1. MgSnZn₂O₄ (space group P4̄2m, #111), uniaxial strain ε = -1.6% along [001]: HSE06@PBE (remark: doubtful: the step to a band edge, which was taken from another method's bands, may not hold here) theoretical band-gap energy 1.48 eV
2. HfZrSnS₆, sheet, in-plane strain: -1.2%, biaxial: GGA-PBEsol theoretical lowest direct bandgap 1.195 eV
3. Si3N4 (space group I-43d), on the lattice of Ge3N4: LDA softest optical mode frequency at q = 0 (negative if unstable) 277.5 cm-1
4. CdMgHg2STe3 (space group Amm2): PET-OMat-S (machine-learned potential) average volume per atom 33.3 Å3/atom
5. HfNbTi₂O₈ (space group P4̄m2, #115): LDA theoretical band-gap energy 0.00 eV
6. SiGe (space group P6₃/mmc, #194): MACE-MPA-0 (machine-learned potential) bulk modulus 77 GPa
7. TaNb (space group P4/nmm), -2% biaxial strain in the (001) plane: GGA-PBE lattice strain Δd/d0 of the (001) planes 2.436 %
8. Mg₂Cd₄S₃Se₃ (space group P3m1, #156): LDA hole conductivity effective mass (directional harmonic mean) 0.353 m₀